Compound & Case & Method & Remark & Effective energy barrier including the desorption step (largest climb from any state to any later state) [eV] \\
\hline
hydroxylated wurtzite ZnO(0001), with 5.6 bridging OH per nm² & reaction O-GaCl2* + H2O → O-GaCl(OH)* + HCl (co-reactant's ligand exchange; following O-H* + GaCl3 → O-GaCl2* + HCl; the grafted Ga is bonded to one O and one OH of the surface), 1.08 nm² cell & ωB97M-V//r2SCAN+rVV10 & r2SCAN+rVV10 missed its lab check on barriers; the barrier may be largely the molecule's release from another site; the path ends above the lowest product, and the step's own rise may be far lower; the polar slab has an unscreened field; the products lie above the transition state; the reference surface relaxed to a lower form; the saddle covers only part of the step & 3.09 \\